First-principles data

At the r²SCAN+rVV10 level, monoclinic TlCdZnCl5 in C2/c shows a field gradient Vzz (Tl) of 11.0 ×10²¹ V/m², a field gradient's asymmetry (Tl) of 0.02, a field gradient Vzz (Cd) of -9.17 ×10²¹ V/m², a field gradient's asymmetry (Cd) of 0.28, a field gradient Vzz (Zn) of -1.38 ×10²¹ V/m² and a field gradient's asymmetry (Zn) of 0.48.